Computed values

barium calcium carbonate (space group P321) by r2SCAN => formation energy per atom -2.44 eV/atom
GaCo₁₀B₃ (space group Fm3̄m) by r2SCAN => formation energy per atom -0.09 eV/atom
LuBiB₂O₆ (space group R3̄) by r2SCAN+rVV10 => formation energy per atom -2.69 eV/atom
Cd₂HgO₃ (space group Immm) by r2SCAN => formation energy per atom -0.91 eV/atom
Zn₂MgTe₃ (space group Cc) by vdW-DF3-opt2 => formation energy per atom -0.56 eV/atom
perovskite bismuth indate (space group Pna2₁) by r2SCAN+rVV10 => formation energy per atom -1.61 eV/atom
Pt6Cu5 (space group P1) by r2SCAN => formation energy per atom -0.13 eV/atom
TiZr₃O₈ (space group Fmm2), no spin by r2SCAN => formation energy per atom -3.62 eV/atom
SnCdAg₂SeS₃ (space group Cm) by r2SCAN+rVV10 => formation energy per atom -0.42 eV/atom
TiZrS₄ (space group P3̄m1) by HSE06+D3 => formation energy per atom -1.58 eV/atom
In₁₅PtSe₁₆S₈ (space group Cm) by r2SCAN+rVV10 => formation energy per atom -0.56 eV/atom
Zn₂MgSe₃ (space group Cc) by r2SCAN => formation energy per atom -1.05 eV/atom
Hf2S3 (space group C2/m) by r2SCAN => formation energy per atom -1.77 eV/atom
Hg₃Zr (space group Pm3̄m) by r2SCAN => formation energy per atom -0.12 eV/atom
VY₃O₆ (space group R3̄) by r2SCAN => formation energy per atom -3.56 eV/atom
V₂TiC₂ (space group Immm) by r2SCAN => formation energy per atom -0.73 eV/atom
WIr7 (space group Fm-3m) by r2SCAN => formation energy per atom -0.15 eV/atom
Ga₂Sc₄O₉ (space group P2₁/c) by r2SCAN => formation energy per atom -3.18 eV/atom
Ti₇CrPb₈O₂₄ (space group Pm3̄m) by HSE06 => formation energy per atom -2.23 eV/atom
Pd3Zn (space group Pm-3m) by r2SCAN => formation energy per atom -0.31 eV/atom
ZnPtCa (space group Pnma) by r2SCAN+rVV10 => formation energy per atom -0.83 eV/atom
cesium peroxide (space group Immm) by r2SCAN+rVV10 => formation energy per atom -1.23 eV/atom [measured: formation enthalpy = -120.5 kcal/mol, or -1.306 eV/atom]
AgIn2AsSe2 (space group I-4m2) by HSE06+D3 => formation energy per atom -0.41 eV/atom
BaSi2O5 (space group Cmce) by HSE06 => formation energy per atom -2.87 eV/atom [measured: BaSi2O5 (Pnma): formation enthalpy = -2553.1 kJ/mol (298 K)]